First-principles data

compound; symmetry; system; method; remark; result
Ga1 In1 O4 Zn1; R3m; aluminum at the gallium position; DFT (r2SCAN); this charge state isn't settled; "minimum Al–O interatomic distance in charge state +1 1.82 angstrom; off-center displacement of Al (charge state +1) 0.07 angstrom"
tetragonal perovskite PbTiO3; -; aluminum at the titanium position; DD-RSH-CAM; this charge state isn't settled; "minimum Al–O interatomic distance in charge state +1 1.81 angstrom; off-center displacement of Al (charge state +1) 0.15 angstrom; minimum Al–O interatomic distance in charge state 0 1.83 angstrom; off-center displacement of Al (charge state 0) 0.15 angstrom; minimum Al–O interatomic distance in charge state -1 1.76 angstrom; off-center displacement of Al (charge state -1) 0.08 angstrom"
O3 W1; P2_1/c; aluminum at the tungsten position; DFT (r2SCAN); this charge state isn't settled; "minimum Al–O interatomic distance in charge state -3 1.85 angstrom; off-center displacement of Al (charge state -3) 0.07 angstrom"
ordered Hf0.5Zr0.5O2; Cmmm; aluminum at the zirconium position; DD-RSH-CAM; -; "minimum Al–O interatomic distance in charge state +3 1.72 angstrom; off-center displacement of Al (charge state +3) 0.63 angstrom; minimum Al–O interatomic distance in charge state +2 1.80 angstrom; off-center displacement of Al (charge state +2) 0.33 angstrom; minimum Al–O interatomic distance in charge state 0 1.88 angstrom; off-center displacement of Al (charge state 0) 0.16 angstrom"
ferroelectric LiNbO3; -; aluminum at the lithium position; hybrid DFT (HSE06); -; "minimum Al–O interatomic distance in charge state +2 1.91 angstrom; off-center displacement of Al (charge state +2) 0.19 angstrom; minimum Al–O interatomic distance in charge state +1 1.91 angstrom; off-center displacement of Al (charge state +1) 0.20 angstrom"
B-Nb2O5; -; aluminum interstitial; hybrid DFT (HSE06); this charge state isn't settled; "minimum Al–O interatomic distance in charge state +3 1.86 angstrom; minimum Al–O interatomic distance in charge state +2 1.85 angstrom"
rutile (TiO2); -; aluminum at the titanium position; hybrid DFT (HSE06); this charge state isn't settled; "minimum Al–O interatomic distance in charge state +1 1.81 angstrom; off-center displacement of Al (charge state +1) 0.24 angstrom; minimum Al–O interatomic distance in charge state -1 1.92 angstrom; off-center displacement of Al (charge state -1) 0.00 angstrom"
cubic Sc2O3; -; aluminum at the scandium position, site 8a, first coordination shell 6 × O, average site–O distance 2.12 Å; DD-RSH-CAM; -; "minimum Al–O interatomic distance in charge state +2 1.81 angstrom; off-center displacement of Al (charge state +2) 0.31 angstrom; minimum Al–O interatomic distance in charge state 0 1.98 angstrom; off-center displacement of Al (charge state 0) 0.00 angstrom"
antiferroelectric PbZrO3; -; aluminum at the lead position, at the 4h position with 8 O nearest neighbours, average bond length 2.73 Å; DFT (r2SCAN); -; "minimum Al–O interatomic distance in charge state +1 1.82 angstrom; off-center displacement of Al (charge state +1) 0.65 angstrom"
α-quartz GeO2; P3121; interstitial Al; DD-RSH-CAM; this charge state isn't settled; "minimum Al–O interatomic distance in charge state +3 1.81 angstrom; minimum Al–O interatomic distance in charge state +1 1.67 angstrom"
inverse spinel Zn2SnO4; P4_122; aluminum at the zinc position, site 4a, first coordination shell 6 × O, average site–O distance 2.13 Å; hybrid DFT (HSE06); -; "minimum Al–O interatomic distance in charge state +1 1.91 angstrom; off-center displacement of Al (charge state +1) 0.06 angstrom"
alpha-SnO; P4/nmm; aluminum interstitial; r2SCAN+rVV10; -; minimum Al–O interatomic distance in charge state +1 1.86 angstrom
O6 Pb2 Ti1 Zr1; R3m; aluminum interstitial; hybrid DFT (HSE06); this charge state isn't settled; "minimum Al–O interatomic distance in charge state +3 1.81 angstrom; minimum Al–O interatomic distance in charge state +2 1.80 angstrom; minimum Al–O interatomic distance in charge state +1 1.84 angstrom"
ferroelectric LiTaO3; R3c; aluminum at the lithium position; DD-RSH-CAM; -; "minimum Al–O interatomic distance in charge state +2 1.90 angstrom; off-center displacement of Al (charge state +2) 0.24 angstrom; minimum Al–O interatomic distance in charge state +1 1.90 angstrom; off-center displacement of Al (charge state +1) 0.25 angstrom"
ceria (CeO2); -; aluminum at the cerium position; DD-RSH-CAM; -; "minimum Al–O interatomic distance in charge state +3 1.83 angstrom; off-center displacement of Al (charge state +3) 0.95 angstrom; minimum Al–O interatomic distance in charge state +2 1.84 angstrom; off-center displacement of Al (charge state +2) 0.93 angstrom; minimum Al–O interatomic distance in charge state +1 1.88 angstrom; off-center displacement of Al (charge state +1) 0.78 angstrom"